Computed values

kyanite (Al$_2$SiO$_5$) (space group P$\bar{1}$), neutral O vacancy (site 9 of 10), 32-atom supercell, referenced to the pure elements
functional: MACE-MPA-0 (machine-learned potential)
E$_{form}$: 6.60 eV

W$_3$MoSe$_7$Te (space group P3m1), neutral Mo antisite on the Se site (site 5 of 7), 36-atom supercell, referenced to the pure elements
functional: rev-vdW-DF2
E$_{form}$: 4.86 eV

Zn$_4$GeSiO$_8$ (space group I$\bar{4}$), neutral native Zn interstitial, 28-atom supercell, referenced to the pure elements
functional: GGA-PBEsol
E$_{form}$: 3.11 eV

Ga5AlN6 (space group Cm), neutral Ga vacancy (site 4 of 5), 36-atom cell, from the pure elements
functional: GGA-PBE
remark: doubtful: it includes the strain energy of another functional's geometry
E$_{form}$: 7.35 eV

C15 HfMo$_2$, neutral Hf vacancy, 24-atom host supercell, Mo-rich regime
functional: r2SCAN meta-GGA
E$_{form}$: 5.33 eV

ordered KBr$_{0.5}$Cl$_{0.5}$ (space group P4/mmm), neutral K vacancy (next to 2 Br and 4 Cl), 32-atom supercell, referenced to the pure elements
functional: PET-OMat-S+D3(BJ) (machine-learned potential)
E$_{form}$: 3.58 eV

TaWMoRu (space group F$\bar{4}$3m), neutral Ta vacancy, 32-atom supercell, referenced to the pure elements
functional: PET-OMat-S (machine-learned potential)
E$_{form}$: 2.00 eV

PtNiSi$_2$ (space group Pm), neutral Pt vacancy (site 3 of 3), 24-atom supercell, referenced to the pure elements
functional: r2SCAN+rVV10
remark: doubtful: it includes the strain energy of another functional's geometry
E$_{form}$: 2.23 eV

SnSi5C6 (space group P3m1), neutral C vacancy (site 2 of 6), 48-atom cell, from the pure elements
functional: PET-OMat-S (machine-learned potential)
E$_{form}$: 3.58 eV

aluminium niobate (AlNbO$_4$) (space group Pbcn), neutral native O interstitial, 48-atom supercell, referenced to the pure elements
functional: r2SCAN+D3(BJ)-ATM
remark: doubtful: it includes the strain energy of another functional's geometry
E$_{form}$: 2.58 eV

ordered Mg$_{0.25}$Zn$_{0.75}$O (space group Pm$\bar{3}$m), neutral Zn antisite on the Mg site, 32-atom supercell, referenced to the pure elements
functional: revTPSS
remark: doubtful: it includes the strain energy of another functional's geometry
E$_{form}$: 2.96 eV

Cd$_4$Mg$_2$S$_5$Te (space group P3m1), neutral Cd antisite on the Te site, 48-atom supercell, referenced to the pure elements
functional: SevenNet-l3i5 (machine-learned potential)
E$_{form}$: 2.62 eV

Ge4STe3 (space group Pm), neutral Ge vacancy (site 3 of 4), 32-atom cell, from the pure elements
functional: GGA-PBE
E$_{form}$: 0.82 eV

MnPt$_2$Ni$_9$ (space group P2/m), neutral Ni vacancy (site 1 of 4), 24-atom supercell, referenced to the pure elements
functional: GGA-PBEsol
E$_{form}$: 1.59 eV

Mg2Cd2S3Se (space group Cmmm), neutral Se vacancy, under -1% of biaxial strain in the (010) plane ({001} on the underlying tetragonal axes), 32-atom cell, from the pure elements
functional: MACE-MPA-0 (machine-learned potential)
E$_{form}$: 2.51 eV

Ba2AlTaO6 (space group P4/mmm), neutral Ba vacancy, 40-atom cell, from the pure elements
functional: r2SCAN meta-GGA
E$_{form}$: 8.93 eV

Pb2AlNbO6 (space group P4/mmm), neutral Pb vacancy, 30-atom cell, from the pure elements
functional: GGA-PBEsol
E$_{form}$: 4.15 eV

Ba2CuO2Te (space group P4/mmm), neutral O vacancy, 24-atom cell, from the pure elements
functional: GGA-PBE
E$_{form}$: 2.53 eV

ilmenite-type LiTaO3 (space group R-3), neutral O interstitial, 40-atom cell, from the pure elements
functional: SevenNet-l3i5 (machine-learned potential)
E$_{form}$: 1.56 eV

ordered Sn$_{0.125}$Si$_{0.375}$Ge$_{0.5}$ (space group I2$_1$2$_1$2$_1$), neutral Si vacancy (site 1 of 3), 32-atom supercell, referenced to the pure elements
functional: DFT-LDA
remark: doubtful: it includes the strain energy of another functional's geometry
E$_{form}$: 2.76 eV

bismuth arsenide (BiAs) (space group R3m), neutral Bi antisite on the As site, 32-atom host supercell, As-rich regime
functional: PET-MAD-S 1.6 (machine-learned potential)
E$_{form}$: 0.36 eV

SnHfO$_4$ (space group Cmmm), neutral Sn vacancy, 24-atom supercell, referenced to the pure elements
functional: SevenNet-0 (machine-learned potential)
E$_{form}$: 10.90 eV

ordered W$_{0.5}$Mo$_{0.5}$S$_2$ (space group P$\bar{3}$m1), neutral W vacancy, 36-atom supercell, referenced to the pure elements
functional: r2SCAN+rVV10
remark: doubtful: it includes the strain energy of another functional's geometry
E$_{form}$: 5.88 eV

NbMoSe$_4$ (space group P$\bar{6}$m2), neutral O in an interstitial position, 24-atom supercell, referenced to the pure elements
functional: PBE+D3(BJ)
E$_{form}$: -0.67 eV